First-principles data

Crystal  Space group  Case  Theory  ε$_{⊥}$ (normal to the (110) plane) [%]
rutile germanium oxide  P4$_{2}$/mnm  biaxially strained by -2.25% in the (110) plane  r²SCAN  0.791